Simulation summary

wurtzite BeO, -2% biaxial strain in the (10-10) plane | GLLB-SC | calculated band gap Eg: 11.6 eV [experiment: unstrained BeO (P63mc): band gap = 10.5 eV (300 K, average over anisotropy)]
rhombohedral Cl₃Cs in R-3m | r2SCAN meta-GGA | total (electronic + ionic) dielectric constant: 8
monoclinic CdK₂O₄Pb in P2/m | HISS+SOC | cell volume per atom: 15 Å^3/atom
post-aragonite CO₃Sr | DD-r2SCANH | calculated band gap Eg: 8.5 eV
SiGe in P63/mmc | GFN1-xTB (tight binding) | cell volume per atom: 19 Å^3/atom
tetragonal CGe₃Si₂ in I-4m2 | PET-OMAD-S (machine-learned potential) | compression modulus: 97 GPa
GaAlBSb3 in Imm2 | HSEsol | calculated direct gap Eg,dir: 0.589 eV | harmonic average of the effective mass of holes over crystal directions: 0.155 m_e
rhombohedral IrNaS₂ in R3m | DFT-LDA | cell volume per atom: 17 Å^3/atom